{"compound": "an O vacancy near the interface of amorphous SiO2 on monolayer MoS2", "system": "5.1 Å into the amorphous SiO2 from interface 1, at a site bonded to 2 Si", "method": "HSE06+D3(BJ)", "remark": "one site in one model; a metastable level; not converged with the cell's size; this method missed its lab check", "E(+2/+1) − Ev, 1L-MoS₂ [eV]": 0.86, "ε(+2/+1) below the CBM of monolayer MoS₂ [eV]": 1.26, "ε(+2/+1) − E_VBM, a-SiO₂ [eV]": 3.59, "trap depth below the conduction band of amorphous SiO₂, +2/+1 transition [eV]": 3.89}
{"compound": "an S vacancy near the interface of amorphous HfO2 on monolayer MoS2", "system": "1.5 Å into the monolayer MoS2 from interface 1, at a site bonded to 3 Mo", "method": "TASK", "remark": "one site in one model; a nearby site is lower; a lower state of another sort isn't counted; a broken-symmetry spin state; the same calculation in HSE06 missed its lab check", "E(0/-1) − Ev, 1L-MoS₂ [eV]": 1.46}
{"compound": "an S vacancy with added F near the interface of amorphous Al2O3 on monolayer MoS2", "system": "1.5 Å into the monolayer MoS2 from interface 1", "method": "HISS", "remark": "one site in one model; the same calculation in HSE06 missed its lab check", "E(+1/0) − Ev, 1L-MoS₂ [eV]": 1.10, "E(0/-1) − Ev, 1L-MoS₂ [eV]": 2.08}